| Formula | Space group | Case | Functional | Remark | Result |
|---|---|---|---|---|---|
| HfRb2Br4I2 | C2/m | -1.2% axial strain in the [010] direction | DFT (r2SCAN) | - | lattice parameter a 13.80 Å; unit cell dimension b 7.624 Å; c-axis length 7.832 Å; crystallographic density D_x 4.487 g/cm3; mean NN distance 2.894 Å; shortest bond length from I to its first coordination sphere 2.874 Å |
| LiYS2 | I41/amd | - | optB88-vdW | - | ΔE_f -2.13 eV atom⁻¹ |
| Ga2InPd4Sc | P4/mmm | - | MACE-MPA-0 (machine-learned potential) | - | polycrystalline shear modulus in the Voigt-Reuss-Hill approximation 18.32 GPa; E_Hill 52.37 GPa; stiffness matrix element C11 161.6 GPa; stiffness matrix element C12 90.71 GPa; stiffness matrix element C13 116.8 GPa; stiffness matrix element C33 136.0 GPa |
| Ge3Se4O2 | P1 | (010) in-plane biaxial strain of -2.4% | GW (G0W0@r2SCAN) | - | theoretical band gap E_g 2.64 eV |
| Al7P3As3Sb | R3m | - | PET-MAD-S 1.6 (machine-learned potential) | - | stiffness matrix element C44 35.95 GPa; Hill-averaged Poisson ratio 0.260; empirically predicted hardness H_V 5.971 GPa; longitudinal sound speed in the polycrystalline material 6.097 km/s; transverse wave speed c_T in a polycrystalline solid 3.471 km/s; elastic-constant Debye temperature T_D 405.6 K |
| HfTi2Al4 | I4/mmm | - | DFT (r2SCAN) | - | ρ_ab (phonon-limited, 300 K) 39.00 μΩ-cm; phonon contribution to the c-axis resistivity at 300 K 20.25 μΩ-cm; EPC constant λ 0.398; mean free path of electrons at 300 K 4.752 nm |
| calcium disilicide | P4332 | - | HISS | - | highest Gamma-point phonon wavenumber of the calculated cell 469.9 cm^-1 |
| TiBiS2 | P-6m2 | +5.4% shear strain between [11-20] and [0001] | DFT (r2SCAN) | - | net magnetization 0.23 μB/atom |
| Cu2NiBa | R3m | - | LAK | - | electronic density of states near the Fermi level (within about 0.2 eV) 0.547 states/eV per atom; Fermi velocity averaged over the Fermi surface 4.955 10⁵ m/s |
| Ir2Sc3Hf | Fmm2 | - | hybrid DFT (HSE06) | without LO-TO splitting | maximum zone-center phonon frequency (no LO-TO splitting) 240 cm^-1 |
| CdPbSTe | Cm | - | DFT (r2SCAN) | doubtful | electron effective mass m* 0.23 m_e |
| ordered TiSi0.5Ge1.5 | P3m1 | - | PET-MAD-S 1.6 (machine-learned potential) | doubtful: it relaxed to a cell whose proportions differ from the given one's by over 8% | average volume per atom 23.2 Å3/atom |
| Co2CsP2 | I4/mmm | -1.6% axial strain in the [001] direction | DFT (r2SCAN) | - | lattice parameter a 3.679 Å; c-axis length 14.36 Å; crystallographic density D_x 5.342 g/cm3; mean NN distance 2.455 Å; shortest bond length from P to its first coordination sphere 2.181 Å; d_max from P to its first coordination shell 2.181 Å |
| PdZrSrBaO6 | F-43m | - | r2SCAN+D3(BJ) | doubtful: the cell and its end members may not have kept one structure | energy of mixing ΔE_mix (reference states: Ba2ZrPdO6 and Sr2ZrPdO6, both in space group Fm-3m) 5.180 meV per atom |
| wolframite-type scandium orthotantalate | P2/c | -2% axial strain in the [100] direction | HSE06+BSE | - | ground-state direct-exciton binding energy 0.608 eV; energy of the first bright exciton 5.240 eV; index of refraction at 589 nm (excitons included) 2.269 |
| ordered InSi0.5Ge0.5O3 | P31m | - | PBE0-1/3 | - | transverse wave speed c_T in a polycrystalline solid 3.332 km/s; elastic-constant Debye temperature T_D 461.3 K |
| ordered Zn0.25Cd0.5Hg0.25S | P-42m | - | DFT-PBEsol | without LO-TO splitting | maximum zone-center phonon frequency (no LO-TO splitting) 296 cm^-1 |
| VRb2F4 | I4/mmm | (001) in-plane biaxial strain of -0.5% | LC-ωPBE | - | average volume per atom 17.4 Å3/atom |
| Ag2GaBSSe3 | P1 | -1% biaxial strain in the (001) plane | DFT (r2SCAN) | - | average volume per atom 20.9 Å3/atom |
| SrMgC4 | Cmmm | - | DFT-PBEsol | - | theoretical band gap E_g 1.72 eV |
| RuRhZnSn | F-43m | - | DFT-PBEsol | - | ΔE_f -0.31 eV atom⁻¹ |
| MgAsO3 | R-3 | - | DFT-PBEsol | - | mean electronic dielectric constant ε_∞ 5.487; long-wavelength index of refraction (isotropic average) 2.342; birefringence Δn (n_e − n_o) -0.074 |
| Ni2PbO4 | Fd-3m | - | v2-sregTM | - | net magnetization 0.56 μB/atom |
| SnCu2Te3 | Imm2 | (001) in-plane biaxial strain of +0.8% | hybrid DFT (HSE06) | - | average volume per atom 29.2 Å3/atom |